DFT (PBEsol) predicts that t-phase Hf$_{0.5}$Zr$_{0.5}$O$_2$ (P42/nmc) with 3.12% Mg (cation-site basis) and 1.56% compensating O vacancies (O-site basis) (-2% biaxial strain relative to the polar phase's (111) plane, lowest-energy orientation for this phase, one Zr$_{16}$Hf$_{15}$MgO$_{63}$ SQS cell) (remark: the same calculation in r2SCAN+rVV10 missed its lab check; the tetragonal cell is distorted, and is tetragonal only on average) has an energy relative to the polar Pca21 film of 12.1 meV per formula unit.
DFT (PBEsol) predicts that polar orthorhombic (Pca21) Hf0.5Zr0.5O2 with Ti on 6.25% of the cation sites (clamped to the polar phase's (111) plane at 0% biaxial strain, in its own lowest orientation, one quasi-random Hf15Zr15Ti2O64 cell) (remark: not checked against measurements) has an energy relative to the polar Pca21 film of 0.0 meV per formula unit.
DFT (r2SCAN) predicts that the antipolar Pbca phase of ZrO$_2$ with Gd substituted on 6.25% of the cation sites and 1.56% of the O sites vacant for charge compensation (0% biaxial strain relative to the polar phase's (001) plane, lowest-energy orientation for this phase, one Zr$_{30}$Gd$_2$O$_{63}$ SQS cell) (remark: not checked against measurements) has an energy relative to the polar Pca21 film of -2.0 meV per formula unit.
HSE06 on r²SCAN+rVV10 geometries gives monoclinic (P21/c) HfO2 (clamped to the polar phase's (001) plane at -3% biaxial strain, in its own lowest orientation) (remark: not checked against measurements) an energy relative to the polar Pca21 film of -58.9 meV per formula unit.
HSE06 on r²SCAN+rVV10 geometries predicts that Al-substituted polar orthorhombic Hf$_{0.5}$Zr$_{0.5}$O$_2$ with Al on 6.25% of cation sites and 1.56% of the O sites vacant to compensate it (-1% biaxial strain relative to the polar phase's (111) plane, lowest-energy orientation for this phase, one Hf$_{15}$Zr$_{15}$Al$_2$O$_{63}$ SQS cell) (remark: not checked against measurements) has an energy relative to the polar Pca21 film of 0.0 meV per formula unit.
DFT (PBEsol) predicts that polar orthorhombic (Pca21) Hf$_{0.5}$Zr$_{0.5}$O$_2$ (+1% biaxial strain relative to the polar phase's (111) plane, lowest-energy orientation for this phase, one Hf$_{16}$Zr$_{16}$O$_{64}$ SQS cell) (remark: not checked against measurements) has an energy relative to the polar Pca21 film of 0.0 meV per formula unit.
HSE06 on r²SCAN+rVV10 geometries predicts that the antipolar Pbca phase of Hf$_{0.5}$Zr$_{0.5}$O$_2$ with Sc substituted on 6.25% of the cation sites and 1.56% of the O sites vacant for charge compensation (0% biaxial strain relative to the polar phase's (111) plane, lowest-energy orientation for this phase, one Hf$_{15}$Zr$_{15}$Sc$_2$O$_{63}$ SQS cell) (remark: not checked against measurements) has an energy relative to the polar Pca21 film of -8.2 meV per formula unit.
DFT (PBEsol) predicts that polar orthorhombic (Pca21) Hf0.5Zr0.5O2 with Ge on 6.25% of the cation sites (clamped to the polar phase's (001) plane at +1% biaxial strain, in its own lowest orientation, one quasi-random Hf15Zr15Ge2O64 cell) (remark: not checked against measurements) has an energy relative to the polar Pca21 film of -4.5 meV per formula unit.